formula; symmetry; case; theory; remark; result
CuTi2O2(PO4)2; P21/c; (10-2) surface, ending in O over O and Ti, from the bulk band edges; r2SCAN; -; electron affinity 5.6 eV
Rb2CuBr2Cl2; Cmce; (100) surface, ending in Br over Rb; r2SCAN+rVV10; -; surface energy 0.1 J/m2
BaP2; P21/c; neutral Va_{Ba} center, 2a site (0, 0, 0), Ba-rich conditions; r2SCAN+rVV10; -; formation energy 4.2 eV
ordered SrIn0.5Ga3.5 (001) surface; P-4m2; outermost layer Ga, subsurface InGa; r2SCAN; -; work function 4.3 eV
GaN; -; H migration by the interstitial mechanism, wurtzite, charge +1; RPA+ on HSE06's orbitals; this method missed its lab check; migration barrier (within the (0 0 1) plane) 1.03 eV
V1.75In0.25O3; C2/c; random alloy; r2SCAN+U; -; "mean nearest neighbour distances (V–O) 2.03 Å; mean nearest neighbour distances (In–O) 2.16 Å"
ZnGaInO4; P2/m; Sn_{Ga}–F_{i} pair, atomically ordered alloy; HSE06; shallow levels aren't counted; "highest stable charge 1 e; lowest stable charge 0 e"
In2SrS4; Fddd; S_{In} center, site multiplicity 32, Wyckoff letter h, frac. coords 0.09 0 0.95; r2SCAN+rVV10 with HSE06 band edges; -; "zero phonon line (electron capture at charge 0) 1.73 eV; relaxation energy (electron capture at charge 0) 0.65 eV; mean phonon energy (electron capture at charge 0) 23 meV; lower bound on the Huang Rhys factor (electron capture at charge 0) 27.7; classical barrier to nonradiative capture (electron capture at charge 0) 0.46 eV; emission peak if radiative (electron capture at charge 0) 1.09 eV"
Be2CdSe3; Fdd2; Va_{Se} center, 16b site (0.0, 0.26, 0.14); r2SCAN with HSE06 band edges; further charges may be stable; "unpaired electrons (charge +2) 0.00; unpaired electrons (charge 0) 0.00; unpaired electrons (charge -1) 1"
NiAs-type MoN; -; neutral Va_{N} center, nitrogen-rich environment; r2SCAN; Another defect let the crystal relax to a form that is 27 meV per atom lower, so the crystal is unstable at 0 K, and these numbers are for the undistorted form; formation energy 1.7 eV
FeMnGe; P-3m1; -; r2SCAN; -; "magnetisation 0.50 T; spin polarisation at Fermi level 23 %"
RuTiGe (011) surface; Ima2; outermost layer Ti, subsurface 2 Ti; r2SCAN; -; work function 3.7 eV
Ca2BaP2 (0001) surface; P-3m1; outermost layer Ca, subsurface P; r2SCAN+rVV10; -; tensile surface stress averaged over directions 1.4 N/m
LaFe2Ge2; I4/mmm; (001) surface, ending in half a plane of La over Ge; r2SCAN; -; outer atoms move out from slab middle (La) -0.24 Å
C8H14N2O9Sr (20-1) surface; C2/c; outermost layer O (out of H2O), subsurface C, C, H2O, HO2, C, H, N, HO, C, SrC2H4O, C, HO, N, H, C, HO2, H2O, C, C, H2O and HO2, from the bulk band edges; HSE06; -; electron affinity 1.4 eV
cristobalite-type BAsO4; -; B_{As} center; r2SCAN with HSE06 band edges; further charges may be stable; "unpaired electrons (charge 0) 2; unpaired electrons (charge -1) 1; unpaired electrons (charge -2) 0.00"
Sc3YO6 (10-1) surface; P21/m; outermost layer 2 O, subsurface Y, from the bulk band edges; r2SCAN; -; ionization energy 5.2 eV
ZnPtPd (10-1) surface; Pm; outermost layer Pd, subsurface Pt; r2SCAN; -; work function 5.1 eV
Na2BaMgP2O8 (10-10) surface; P-3; outermost layer a half layer of BaMg, subsurface O; r2SCAN; -; "filled surface states above valence top 0.13 eV; tensile surface stress averaged over directions -0.3 N/m"
Sn2PdCa (010) surface; Cmcm; outermost layer Ca, subsurface 2 Sn; r2SCAN; -; work function 3.0 eV
Bi2O3; P-421c; N_{O} center, Wyck. 4d, x/a = 0, y/b = 0.5, z/c = 0.4; r2SCAN with HSE06 band edges; -; "zero phonon line (electron capture at charge 0) 1.63 eV; relaxation energy (electron capture at charge 0) 0.58 eV; mean phonon energy (electron capture at charge 0) 43 meV; lower bound on the Huang Rhys factor (electron capture at charge 0) 13.4; classical barrier to nonradiative capture (electron capture at charge 0) 0.48 eV; emission peak if radiative (electron capture at charge 0) 1.05 eV"
Mo3S4 (010) surface; P-1; outermost layer S, subsurface S, 2 Mo and 2 Mo and, on the other side, outermost layer S, subsurface S, 2 Mo and S; r2SCAN; -; "mean surface energy 1.18 J/m²; mean tensile surface stress averaged over directions 0.9 N/m"
BeCu2SiTe4; I-42m; Be_{Si} center; r2SCAN+rVV10 with HSE06 band edges; further charges may be stable; "transition level above valence band (-1/-2) 0.14 eV; transition level below conduction band (-1/-2) 0.67 eV"
D022 Pd3V (101) surface; -; outermost layer Pd, subsurface Pd and V and, on the other side, outermost layer Pd, subsurface V; r2SCAN; -; "mean surface energy 2.08 J/m²; mean tensile surface stress averaged over directions 1.8 N/m"